Be/Ge co-doped rocksalt AlN with 16.7% Be and 16.7% Ge on the cation sites (fully relaxed Al<sub>32</sub>Be<sub>8</sub>Ge<sub>8</sub>N<sub>48</sub> supercell, one special quasi-random structure) was studied in LDA (remark: the same calculation in HSE06 missed its lab check), where its theoretical energy band gap (counting any defect levels) equals 2.6 eV.
antipolar orthorhombic (Pbca) ZrO2 with N on 3.12% of the anion sites and compensating vacancies on 1.56% of the O sites (clamped to the polar phase's (111) plane at +2% biaxial strain, in its own lowest orientation, Zr32O61N2 cell) was studied in LDA (remark: not checked against measurements), where its theoretical energy band gap (counting any defect levels) equals 3.3 eV.
Within LDA, a bilayer of α-In2Se3-type In2S3 (fourfold side down) on α-In2Se3-type In2S3 (fourfold side up) in AcBbA BcCaB stacking (at -4% biaxial strain, sites lettered from the bottom, anions in capitals) (remark: not checked against measurements; a layer's own planes slip at some shifts, so it may keep its form only by symmetry) is found to have a theoretical energy band gap of 0.9 eV.
Within LDA, perovskite-phase KNbO<sub>3</sub> (coherently strained (110) film, biaxial ε<sub>∥</sub> = 0%, R3m symmetry) (remark: not checked against measurements; one mode may be slightly unstable) is found to have a theoretical energy band gap of 1.9 eV.
Within HSE06 on r2SCAN+rVV10 geometries, HfO<sub>2</sub> (polar orthorhombic, No. 29) doped with Ca and Nb on 3.12% and 6.25% of the cation sites respectively (fully relaxed Hf<sub>29</sub>Nb<sub>2</sub>CaO<sub>64</sub> supercell, one special quasi-random structure) (remark: not checked against measurements) is found to have a theoretical energy band gap (counting any defect levels) of 4.6 eV.
polar orthorhombic (Pca21) HfO2 with Sc on 12.5% of the cation sites and compensating vacancies on 3.12% of the O sites ((111) film at -2% biaxial strain, one quasi-random Hf28Sc4O62 cell, uniform polarization reversal with the polar and spacer layers swapping roles) was studied in HSE06 on r2SCAN+rVV10 geometries, where its theoretical energy band gap (at the transition state) equals 4.7 eV.
Within PBEsol, cerium-doped tetragonal-phase Hf<sub>0.5</sub>Zr<sub>0.5</sub>O<sub>2</sub> (P42/nmc), doping level 12.5% of cation sites (in-plane lattice fixed to the polar phase's (111) plane at 0% biaxial strain, most stable orientation of this phase, one Hf<sub>14</sub>Zr<sub>14</sub>Ce<sub>4</sub>O<sub>64</sub> special quasirandom structure) (remark: not checked against measurements; the tetragonal cell is distorted, and is tetragonal only on average) is found to have a theoretical energy band gap (counting any defect levels) of 2.2 eV.
Within HSE06 on r2SCAN+rVV10 geometries, Li/Ta co-doped rocksalt GaN with 12.5% Li and 12.5% Ta on the cation sites (fully relaxed Ga<sub>36</sub>Li<sub>6</sub>Ta<sub>6</sub>N<sub>48</sub> supercell, one special quasi-random structure) (remark: this method missed its lab check) is found to have a theoretical energy band gap (counting any defect levels) of 2.8 eV.
Within r2SCAN+rVV10, tetragonal (P42/nmc) Hf0.5Zr0.5O2 with Mg on 6.25% of the cation sites and Nb on 12.5% of the cation sites (stress-free, one quasi-random Hf13Zr13Nb4Mg2O64 cell) (remark: not checked against measurements; the tetragonal cell is distorted, and is tetragonal only on average) is found to have a theoretical energy band gap (counting any defect levels) of 3.5 eV.
barium and molybdenum co-doped tetragonal-phase ZrO<sub>2</sub> (P42/nmc), at 6.25% and 6.25% of cation sites, respectively (fully relaxed Zr<sub>28</sub>Ba<sub>2</sub>Mo<sub>2</sub>O<sub>64</sub> supercell, one special quasi-random structure) was studied in HSE06 on r2SCAN+rVV10 geometries (remark: not checked against measurements), where its theoretical energy band gap (counting any defect levels) equals 3.6 eV.
an NbOI2-type monolayer of NbOI2 (at +1% biaxial strain, relaxed from a polar start) was studied in HSE06 on r2SCAN+rVV10 geometries (remark: not checked against measurements), where its theoretical energy band gap equals 1.9 eV.
Ga:ZrO<sub>2</sub> in the antipolar Pbca phase, 6.25 cation% Ga, with compensating V_O on 1.56% of O sites (in-plane lattice fixed to the polar phase's (001) plane at 0% biaxial strain, most stable orientation of this phase, one Zr<sub>30</sub>Ga<sub>2</sub>O<sub>63</sub> special quasirandom structure) was studied in r2SCAN+rVV10 (remark: not checked against measurements), where its theoretical energy band gap (counting any defect levels) equals 4.0 eV.